RbBe3ZnPAs2 in Pmm2 was studied in mBEEF, where its atomic volume equals 19 Å^3/atom.